Simulation summary

1. (110) RbCl2F surface (space group No. 123), 16.8-Å-thick slab: GGA-PBEsol ionization potential 6.09 eV
2. (11-20) InAlPSb surface (space group No. 160), 4.2-Å-thick slab: HSE ionization potential 5.75 eV
3. ordered GeS0.5Se0.5, freestanding sheet: r²SCAN ionization potential 4.49 eV
4. Zr4SnSe10, freestanding sheet: optPBE-vdW ionization potential 5.97 eV
5. (100) InGa2Al2P5 surface (space group No. 119), 5.9-Å-thick slab: DFT-LDA ionization potential 5.42 eV
6. Pb2CdO2Cl2 (space group No. 12), freestanding sheet, 1 monolayer: rev-vdW-DF2 ionization potential 6.15 eV
7. CaSb (space group R3m), (11-20) surface, 7.2 Å film: HISS ionization potential 4.14 eV
8. (100) Ra2GeO4 surface (space group No. 139), 10.1-Å-thick slab: HSE ionization potential 3.97 eV
9. (11-20) YSiO surface (space group No. 166), 3.8-Å-thick slab: rev-vdW-DF2 ionization potential 3.80 eV
10. (100) Cd2HgTe3 surface (space group No. 36), 13.8-Å-thick slab: HSE12s ionization potential 5.66 eV
11. (10-10) KYTe2 surface (space group No. 166), 5.1-Å-thick slab: r²SCAN ionization potential 4.12 eV
12. (110) MgCu2SnSe4 surface (space group No. 31), 10.6-Å-thick slab: optB88-vdW ionization potential 4.91 eV
13. KSnBr3 (space group Cmcm), (100) surface, 8.6 Å film: GGA-PBEsol ionization potential 4.99 eV
14. (100) ordered In0.4Ga0.6P surface (space group No. 119), 5.9-Å-thick slab: vdW-DF3-opt2 ionization potential 5.34 eV
15. (11-20) Ga4BAs3Sb2 surface (space group No. 160), 6.0-Å-thick slab: r²SCAN ionization potential 5.07 eV
16. CdGaSbTe (space group R3m), (11-20) surface, 8.8 Å film: r²SCAN ionization potential 5.18 eV
17. (100) InAl2NP2 surface (space group No. 44), 5.6-Å-thick slab: r2SCAN+D4 ionization potential 5.60 eV
18. Ba4CaTe5, (11-20) film, about 10 Å thick ({110} on the underlying cubic axes), with Sr for the outermost Ba: GGA-PBEsol ionization potential 4.37 eV
19. (100) RhAsP surface (space group No. 14), 10.9-Å-thick slab: GGA-PBEsol ionization potential 5.19 eV
20. (100) BaLaNO surface (space group No. 29), 7.4-Å-thick slab: optB88-vdW ionization potential 1.73 eV
21. CuB2C8N8, P substituting for N (site 1 of 3) in a sheet, 1 in 8: HSE (remark: doubtful) ionization potential 7.62 eV
22. (11-20) NaGeBiTe3 surface (space group No. 156), 10.8-Å-thick slab: HSE ionization potential 5.00 eV
23. (001) NbGaF6 surface (space group No. 225), 4.5-Å-thick slab: HSE ionization potential 8.91 eV
24. (100) KHBr2 surface (space group No. 140), 7.3-Å-thick slab: HSE ionization potential 7.62 eV